Simulation summary

Task: estimate the r²SCAN+rVV10 result for brownmillerite-type Sr<sub>2</sub>In<sub>2</sub>O<sub>5</sub>.
Answer: magnetic moment per atom 0.00 μB per atom

Q: What does r²SCAN+rVV10 give for SnSeS (#14)?
A: The magnetic moment per atom is 0.00 μB per atom.